First-principles data

FrCs2ScF6 (I4/m); r2SCAN (remark: doubtful: the cell and its end members may not have kept one structure); ΔE_mix vs. I4/m Fr₃ScF₆ and I4/m Cs₃ScF₆ 8.349 meV/atom